Simulation summary

HSE06-D3(BJ)//r2SCAN+rVV10 predicts that the reaction O-InMe2* + H2O → O-InMe(OH)* + CH4 (co-reactant's ligand exchange; following O-H* + InMe3 → O-InMe2* + CH4; the grafted In is bonded to one O and one OH of the surface) on hydroxylated α-Al$_2$O$_3$ (0001) with a bridging OH density of 15.3 nm⁻² (in-plane supercell area of 1.37 nm²) (remark: not checked against measurements) has a reactant adsorption energy (negative if bound) of -0.68 eV, a reaction energy from separated reactants to separated products of -0.66 eV, a ΔE from infinitely separated reactants to infinitely separated products for the best of the sites tested of -1.03 eV, an energy of the adsorbed products relative to the separated reactants, prior to desorption of -0.88 eV and a ΔE$_{des}$ (gaseous product) of 0.22 eV.
rev-vdW-DF2//r2SCAN+rVV10 gives the etch step PF3(g) → F (on 1 Si) + PF2 (on 1 C) (PF3 breaking its P-F bond) on bare 4H-SiC(11-20) (1.07 nm² cell) (remark: not checked against measurements) an adsorption energy before reaction (negative if bound) of -0.60 eV and a product energy with respect to the separated reactants of -2.47 eV.